[r2SCAN meta-GGA] Th2Al (101) surface (space group #140), 4.5 Å thick: surface energy = 1.30 J/m2